tetragonal ScTi$_{2}$Al$_{4}$ intermetallic (I4/mmm, no. 139) by optB88-vdW => calculated energy gap 0.00 eV